DFT results

* Hf2SnSe6 in C2/m: HSE06 computed lowest direct bandgap 1.521 eV